First-principles data

Q: What does DFT-PBE give for a neutral vacancy on the P sublattice (VP) (site 1 of 3) in Ga4Al2P3As3 (Cm) (36-atom cell)?
A: The average nearest-neighbor outward relaxation at the defect site is -0.193 angstrom and the greatest distance moved by any host atom is 0.576 angstrom.

Q: What does DFT-PBEsol give for a neutral vacancy on the Cd sublattice (VCd) in MgCdSSe (P3m1) (36-atom cell)?
A: The average nearest-neighbor outward relaxation at the defect site is -0.026 angstrom and the greatest distance moved by any host atom is 0.095 angstrom.

Q: What does DFT-PBEsol give for a neutral Mg vacancy (next to 2 Ca and 10 Mg) in CaMg14Nb (P-6m2) (48-atom cell)?
A: The average nearest-neighbor outward relaxation at the defect site is -0.031 angstrom and the greatest distance moved by any host atom is 0.332 angstrom.

Task: estimate the DFT-PBEsol result for a neutral vacancy on the N sublattice (VN) (next to 5 Ta) in Ta5NbC3N3 (Imm2) (36-atom cell).
Answer: average nearest-neighbor outward relaxation at the defect site 0.008 angstrom and greatest distance moved by any host atom 0.112 angstrom

Q: What does DFT-PBEsol give for neutral Ga on the Al site (GaAl) (site 1 of 2) in ordered Ga0.6Al0.4P (Cm) (30-atom cell)?
A: The average nearest-neighbor outward relaxation at the defect site is -0.005 angstrom and the greatest distance moved by any host atom is 0.007 angstrom.

Q: What does DFT-r2SCAN give for a neutral vacancy on the Se sublattice (VSe) (next to 3 Cd and 1 Mg) in ordered Mg0.5Cd0.5Se (R3m) (28-atom cell)?
A: The average nearest-neighbor outward relaxation at the defect site is -0.328 angstrom and the greatest distance moved by any host atom is 0.632 angstrom.

Q: What does DFT-PBEsol give for a neutral Sb vacancy in rock-salt LaSb (Fm-3m) (32-atom cell)?
A: The average nearest-neighbor outward relaxation at the defect site is 0.069 angstrom and the greatest distance moved by any host atom is 0.069 angstrom.

Q: What does rev-vdW-DF2 give for a neutral Se-on-Bi antisite in SnBiSbSe4 (R3m) (28-atom cell)?
A: The average nearest-neighbor outward relaxation at the defect site is 0.002 angstrom and the greatest distance moved by any host atom is 0.363 angstrom.